First-principles data

Q: What does transition-state theory on rev-vdW-DF2//r2SCAN+rVV10 give for the reaction O-H* + HfCl4 → O-HfCl3* + HCl at a full inhibitor layer of bis(dimethylamino)dimethylsilane (bound by SiMe2(NMe2)2 + H* → SiC4H12N* + C2H7N; 1.4 per nm²) on native copper oxide modeled as Cu2O(100) with 5.6 bridging OH nm⁻² (1.43 nm² supercell, gas pressure 10 Pa) (remark: not checked against measurements; with estimated vibrations)?
A: The Arrhenius activation energy of the reaction from the adsorbed state (250 °C) is 1.04 eV, the log10 of the rate constant of the reaction from the adsorbed state in s⁻¹ (250 °C) is 3.1, the log10 of the reverse rate constant in s⁻¹ (250 °C) is 10.6 and the log10 of the reaction probability per collision (250 °C) is -2.8.

Task: estimate the transition-state theory on HSE06-D3(BJ)//r2SCAN+rVV10 result for the reaction O-H* + MoCl5 → O-MoCl4* + HCl (with that O pulled off the surface) on amorphous MoO3 with 4.1 OH per nm² (a model of molybdenum's native oxide) (1.46 nm² cell, gas at 10 Pa) (remark: r2SCAN+rVV10 missed its lab check on sticking probabilities; an upper limit; from a constrained structure, not a true saddle; one patch of a glass that a learned potential made; with estimated vibrations).
Answer: Arrhenius activation energy of the reaction from the adsorbed state (250 °C) 0.84 eV, log10 of the rate constant of the reaction from the adsorbed state in s⁻¹ (250 °C) 4.9 and log10 of the reaction probability per collision (250 °C) -4.4

Q: What does transition-state theory on r2SCAN+rVV10 give for the reaction N-H* + Ru(dmpd)2 → N-Ru(dmpd)* + Hdmpd (Ru(dmpd)2 = bis(2,4-dimethylpentadienyl)ruthenium) at a full inhibitor layer of acetic acid (bound by AcOH + NH2* → C2H3O2* + NH3; 4.3 per nm²) on a-Si3N4 surface bearing 4.3 NH2 groups and 4.3 NH groups per nm² (1.16 nm² supercell, gas pressure 10 Pa) (remark: not checked against measurements; a higher saddle may lie on the way; a spectator ligand has slipped on or left its metal; its edge-sharing tetrahedra may be unusually reactive; one patch of a glass that a learned potential made; the slab has a lower form; with estimated vibrations)?
A: The Arrhenius activation energy of the reaction from the adsorbed state (250 °C) is 3.36 eV, the log10 of the prefactor of the reaction from the adsorbed state in s⁻¹ (250 °C) is 12.9, the log10 of the rate constant of the reaction from the adsorbed state in s⁻¹ (250 °C) is -19.5, the log10 of the reverse rate constant in s⁻¹ (250 °C) is 8.6 and the log10 of the reaction probability per collision (250 °C) is -31.7.

Task: estimate the transition-state theory on r2SCAN+rVV10 result for the reaction MoO2(acac)2 → C10H13MoO6* + H* (by C-H scission; MoO2(acac)2 = bis(acetylacetonato)dioxomolybdenum) at a full inhibitor layer of butanethiol (bound by BuSH → C4H9S* + ½ H2; 5.9 per nm²) on clean Mo(110) (1.54 nm² supercell, gas pressure 10 Pa) (remark: not checked against measurements; from a constrained structure, not a true saddle; the inhibitors move aside, over an unknown barrier; with estimated vibrations).
Answer: Arrhenius activation energy of the reaction from the adsorbed state (250 °C) 4.68 eV, log10 of the prefactor of the reaction from the adsorbed state in s⁻¹ (250 °C) 9.4, log10 of the rate constant of the reaction from the adsorbed state in s⁻¹ (250 °C) -35.6 and log10 of the reaction probability per collision (250 °C) -47.4

Q: What does transition-state theory on HSE06-D3(BJ)//r2SCAN+rVV10 give for the reaction O-H* + Ru(EtCp)2 → O-Ru(EtCp)* + EtCpH (Ru(EtCp)2 = bis(ethylcyclopentadienyl)ruthenium) at a full inhibitor layer of ethanol (bound by EtOH + OH* → C2H5O* + H2O; 5.9 per nm²), less one molecule per cell, on a-HfO2 with a surface OH coverage of 6.7 per nm² (1.19 nm² supercell, gas pressure 10 Pa) (remark: not checked against measurements; an unconfirmed saddle; one patch of a glass that a learned potential made; with estimated vibrations)?
A: The Arrhenius activation energy of the reaction from the adsorbed state (250 °C) is 2.90 eV, the log10 of the rate constant of the reaction from the adsorbed state in s⁻¹ (250 °C) is -15.5 and the log10 of the reaction probability per collision (250 °C) is -26.1.

Q: What does transition-state theory on HSE06-D3(BJ)//r2SCAN+rVV10 give for the reaction O-H* + HfCl4 → O-HfCl3* + HCl at a full inhibitor layer of bis(dimethylamino)dimethylsilane (bound by SiMe2(NMe2)2 + H* → SiC4H12N* + C2H7N; 0.7 per nm²) on methylated amorphous SiO2 with 2.8 Si-CH3/nm² and 1.4 OH/nm² (model of SiOCH) (1.45 nm² supercell, gas pressure 10 Pa) (remark: not checked against measurements; one patch of a glass that a learned potential made; the slab may have a lower form; with estimated vibrations)?
A: The Arrhenius activation energy of the reaction from the adsorbed state (250 °C) is 0.65 eV, the log10 of the rate constant of the reaction from the adsorbed state in s⁻¹ (250 °C) is 6.3, the log10 of the reverse rate constant in s⁻¹ (250 °C) is 9.0, the Arrhenius activation energy of desorption of the gaseous product (250 °C) is 0.24 eV, the log10 of the rate constant of desorption of the gaseous product in s⁻¹ (250 °C) is 11.6 and the log10 of the reaction probability per collision (250 °C) is -4.7.

Q: What does transition-state theory on HSE06-D3(BJ)//r2SCAN+rVV10 give for the reaction C4H4N* + H2 → pyrrole + H* at a full inhibitor layer of pyrrole (bound by pyrrole + OH* → C4H4N* + H2O; 2.7 per nm²) on a-Al2O3 with a surface OH coverage of 7.2 per nm² (1.11 nm² supercell, gas pressure 10 Pa) (remark: r2SCAN+rVV10 missed its lab check on layers' densities and losses; a higher saddle may lie on the way; one patch of a glass that a learned potential made; the slab has a lower form)?
A: The Arrhenius activation energy of the reaction from the adsorbed state (250 °C) is 1.67 eV, the log10 of the rate constant of the reaction from the adsorbed state in s⁻¹ (250 °C) is -5.1, the log10 of the reverse rate constant in s⁻¹ (250 °C) is 6.0 and the log10 of the reaction probability per collision (250 °C) is -18.5.

Task: estimate the transition-state theory on optB88-vdW//r2SCAN+rVV10 result for the reaction O-H* + Hf(NMe2)4 → O-Hf(NMe2)3* + HNMe2 (Hf(NMe2)4 = tetrakis(dimethylamido)hafnium) at a full inhibitor layer of (dimethylamino)trimethylsilane (bound by SiMe3(NMe2) + H* → SiC3H9* + C2H7N; 3.0 per nm²), less one molecule per cell, on hydroxylated monoclinic ZrO2 (-111) surface with a bridging OH density of 4.5 nm⁻² (1.33 nm² supercell, gas pressure 10 Pa) (remark: not checked against measurements; with estimated vibrations).
Answer: Arrhenius activation energy of the reaction from the adsorbed state (250 °C) 0.45 eV, log10 of the rate constant of the reaction from the adsorbed state in s⁻¹ (250 °C) 8.8, log10 of the reverse rate constant in s⁻¹ (250 °C) 8.6 and log10 of the reaction probability per collision (250 °C) -5.7

Q: What does transition-state theory on rev-vdW-DF2//r2SCAN+rVV10 give for the reaction [C6H13S]* + Hf(NMe2)4 → NMe2* + [C6H13S]Hf(NMe2)3 (Hf(NMe2)4 = tetrakis(dimethylamido)hafnium) at a full inhibitor layer of hexanethiol (bound by HexSH → C6H13S* + ½ H2; 6.1 per nm²) on clean Cu(111) (1.48 nm² supercell, gas pressure 10 Pa) (remark: not checked against measurements; a surface atom is drawn up, over an unknown barrier; an inhibitor lifts off the surface, over an unknown barrier; from a constrained structure, not a true saddle; with estimated vibrations)?
A: The Arrhenius activation energy of the reaction from the adsorbed state (250 °C) is 3.37 eV, the log10 of the rate constant of the reaction from the adsorbed state in s⁻¹ (250 °C) is -22.6 and the log10 of the reaction probability per collision (250 °C) is -39.0.

Task: estimate the transition-state theory on r2SCAN+rVV10 result for the reaction Si-H* + BCl3 → Si-Cl* + BHCl2 on Si(110), with one H on each top Si atom (1.25 nm² cell, gas at 10 Pa) (remark: this method missed its lab check on sticking probabilities).
Answer: Arrhenius activation energy of the reaction from the adsorbed state (250 °C) 1.02 eV, log10 of the prefactor of the reaction from the adsorbed state in s⁻¹ (250 °C) 11.5, log10 of the rate constant of the reaction from the adsorbed state in s⁻¹ (250 °C) 1.6, log10 of the reverse rate constant in s⁻¹ (250 °C) 0.2 and log10 of the reaction probability per collision (250 °C) -12.0

Task: estimate the transition-state theory on r2SCAN+rVV10 result for the reaction Hf(NMe2)4 → C8H23HfN4* + H* (by C-H scission; Hf(NMe2)4 = tetrakis(dimethylamido)hafnium) at a full inhibitor layer of (dimethylamino)trimethylsilane (bound by SiMe3(NMe2) → SiC3H9* + C2H6N*; 1.3 per nm²) on bare (001) face of TiSi2 in the C54 structure (Strukturbericht notation) (1.57 nm² supercell, gas pressure 10 Pa) (remark: not checked against measurements; the slab has a lower form; with estimated vibrations).
Answer: Arrhenius activation energy of the reaction from the adsorbed state (250 °C) 1.04 eV, log10 of the prefactor of the reaction from the adsorbed state in s⁻¹ (250 °C) 8.1, log10 of the rate constant of the reaction from the adsorbed state in s⁻¹ (250 °C) -1.9, log10 of the reverse rate constant in s⁻¹ (250 °C) 7.0 and log10 of the reaction probability per collision (250 °C) -15.2

Q: What does transition-state theory on rev-vdW-DF2//r2SCAN+rVV10 give for the reaction O-H* + SiMe2(NMe2)2 → O-SiMe2(NMe2)* + HNMe2 (SiMe2(NMe2)2 = bis(dimethylamino)dimethylsilane) on a-Ta2O5 with a surface OH coverage of 4.7 per nm² (1.27 nm² supercell, gas pressure 10 Pa) (remark: this method missed its lab check on sticking probabilities; a lower path may exist; one patch of a glass that a learned potential made; the saddle may be that of another motion; the slab has a lower form; with estimated vibrations)?
A: The Arrhenius activation energy of the reaction from the adsorbed state (250 °C) is 0.44 eV, the log10 of the rate constant of the reaction from the adsorbed state in s⁻¹ (250 °C) is 10.2, the log10 of the reverse rate constant in s⁻¹ (250 °C) is 4.2 and the log10 of the reaction probability per collision (250 °C) is 0.0.

Q: What does transition-state theory on optB88-vdW//r2SCAN+rVV10 give for the reaction [C4H7O]* + HfI4 → I* + [C4H7O]HfI3* at a full inhibitor layer of butanal (bound by butanal → C4H7O* + ½ H2; 4.0 per nm²) on clean W(110) (1.48 nm² supercell, gas pressure 10 Pa) (remark: not checked against measurements; from a constrained structure, not a true saddle; the top may be a constrained point on the way into the layer; with estimated vibrations)?
A: The Arrhenius activation energy of the reaction from the adsorbed state (250 °C) is 0.27 eV, the log10 of the rate constant of the reaction from the adsorbed state in s⁻¹ (250 °C) is 9.5 and the log10 of the forward rate per site in s⁻¹, ignoring the reverse reaction (250 °C) is -0.4.

Task: estimate the transition-state theory on r2SCAN+rVV10 result for the reaction HfCp2Cl2 → C10H9Cl2Hf* + H* (by C-H scission; HfCp2Cl2 = dichlorobis(cyclopentadienyl)hafnium) at a full inhibitor layer of aniline (bound by aniline → C6H6N* + ½ H2; 1.9 per nm²) on bare Ru(0001) (1.57 nm² cell, gas at 10 Pa) (remark: not checked against measurements; with estimated vibrations).
Answer: Arrhenius activation energy of the reaction from the adsorbed state (250 °C) 0.48 eV, log10 of the prefactor of the reaction from the adsorbed state in s⁻¹ (250 °C) 13.1, log10 of the rate constant of the reaction from the adsorbed state in s⁻¹ (250 °C) 8.5, log10 of the reverse rate constant in s⁻¹ (250 °C) 7.1 and log10 of the reaction probability per collision (250 °C) 0.0

Task: estimate the transition-state theory on rev-vdW-DF2//r2SCAN+rVV10 result for the reaction Ru(chd)(CO)3 → C9H7O3Ru* + H* (by C-H scission, on the surface's metal atoms; Ru(chd)(CO)3 = tricarbonyl(1,3-cyclohexadiene)ruthenium) at a full inhibitor layer of acetylacetone (enol) (bound by Hacac → C5H7O2* + ½ H2; 3.4 per nm²), less one molecule per cell, on bare TiN(100) surface (1.78 nm² supercell, gas pressure 10 Pa) (remark: not checked against measurements; from a constrained structure, not a true saddle; its electronic state is in doubt; with estimated vibrations).
Answer: Arrhenius activation energy of the reaction from the adsorbed state (250 °C) 2.13 eV and log10 of the rate constant of the reaction from the adsorbed state in s⁻¹ (250 °C) -8.2

Task: estimate the transition-state theory on optB88-vdW//r2SCAN+rVV10 result for the reaction O-H* + HfCl4 → O-HfCl3* + HCl at a full inhibitor layer of acetylacetone (enol) (bound by Hacac + OH* → C5H7O2* + H2O; 2.0 per nm²), less one molecule per cell, on a-TiO2 with a surface OH coverage of 4.1 per nm² (1.46 nm² supercell, gas pressure 10 Pa) (remark: not checked against measurements; one patch of a glass that a learned potential made; with estimated vibrations).
Answer: Arrhenius activation energy of the reaction from the adsorbed state (250 °C) 0.76 eV, log10 of the rate constant of the reaction from the adsorbed state in s⁻¹ (250 °C) 5.8, log10 of the reverse rate constant in s⁻¹ (250 °C) 6.9, Arrhenius activation energy of desorption of the gaseous product (250 °C) 0.41 eV, log10 of the rate constant of desorption of the gaseous product in s⁻¹ (250 °C) 11.9 and log10 of the reaction probability per collision (250 °C) 0.0